{"compound": "NaLi2GaP2", "space_group": "Pmc2_1", "method": "r²SCAN+rVV10", "E_f [eV per atom]": -0.63}
{"compound": "Cu2MnGeSe4", "space_group": "Pmn21", "method": "r2SCAN meta-GGA", "E_f [eV per atom]": -0.45}
{"compound": "UWB4", "space_group": "Pbam", "method": "r2SCAN meta-GGA", "exothermicity of the reaction with ice [eV per molecule]": 1.94}
{"compound": "PmMg16Al12", "space_group": "I-43m", "method": "r2SCAN meta-GGA", "remark": "4f moments left out", "net spin moment [Bohr magnetons per atom]": 0.00}
{"compound": "cinnabar HgTe", "space_group": "P3_121", "method": "r²SCAN+D4", "remark": "the crystal is unstable", "exothermicity of the O2 uptake reaction [eV per molecule]": 2.99}
{"compound": "ZrMoSi", "space_group": "Pnma", "method": "r2SCAN meta-GGA", "G [GPa]": 107.2, "tensile modulus [GPa]": 270}
{"compound": "HfCr2B2", "space_group": "I4/mmm", "method": "r2SCAN meta-GGA", "net spin moment [Bohr magnetons per atom]": 0.00}
{"compound": "Sr5Co2Fe2O11", "space_group": "Immm", "method": "r²SCAN+U", "atomic volume [Å³ per atom]": 13.3}
{"compound": "AcGe2", "space_group": "P6/mmm", "method": "DFT (PBE)", "volumetric mass density [g/cc]": 7.73, "energy above the lowest-energy combination of other phases [meV atom⁻¹]": 36, "energy of cohesion [eV per atom]": 4.32, "DOS at E_F [per eV per atom]": 0.62}
{"compound": "FeOsB4", "space_group": "Pmn2_1", "method": "r2SCAN meta-GGA", "net spin moment [Bohr magnetons per atom]": 0.00}
{"compound": "Ni6Fe2O9", "space_group": "P-31m", "method": "r²SCAN+U", "E_f [eV per atom]": -1.33}
{"compound": "Y2Mn2NiSi3", "space_group": "P4/nmm", "method": "DFT (PBEsol)", "volumetric mass density [g/cc]": 5.61, "DOS at E_F [per eV per atom]": 0.71}
{"compound": "ScV2H7", "space_group": "P4/nmm", "method": "r2SCAN meta-GGA", "maximum local moment m_max [μ_B]": 1.32, "saturation magnetization [T]": 0.00, "magnitude of the spin polarization at the Fermi level [%]": 0.0}
{"compound": "SrCoGe2O6", "space_group": "C2/m", "method": "r²SCAN+U", "E_f [eV per atom]": -2.11}
{"compound": "KNi5SiAs2", "space_group": "P4/mmm", "method": "r2SCAN meta-GGA", "B_0 [GPa]": 73}
{"compound": "LiBiCl4", "space_group": "Cmmm", "method": "r²SCAN+rVV10", "net spin moment [Bohr magnetons per atom]": 0.00}